compound & case & theory & remark & ΔE$_{seg}$ for the lowest-energy segregation site, bulk Ti interstitial reference (negative = attractive) [eV] \\
\hline
hcp Ti (10-11)[1-210] symmetric tilt grain boundary containing O & 0.78 nm² per solute atom & RPBE & the same calculation in r2SCAN missed its lab check & -0.04 \\